[r2SCAN+rVV10] SrHfO3 perovskite (2 Er_Hf + 1 O vacancy per 8 f.u.), unstressed, most stable arrangement identified, Pm space group, pseudo-cubic notation with a ≤ b ≤ c (remark: not checked against measurements; includes local shifts around the defects): mean polar displacement of Hf along a = 0.000 Å, mean polar displacement of Hf along b = 0.024 Å, mean polar displacement of Hf along c = 0.027 Å, ionic polarization from formal charges = 3.0 μC/cm²
[LDA] Ruddlesden-Popper Sr5Hf4O13, stress-free, space group Cmc21, the ideal Ruddlesden-Popper cell's axes a ≤ b (remark: not checked against measurements): mean polar displacement of Hf along a = 0.008 Å, mean polar displacement of Hf along b = 0.008 Å, mean polar displacement of Hf along c = 0.000 Å, ionic polarization from formal charges = 3.3 μC/cm²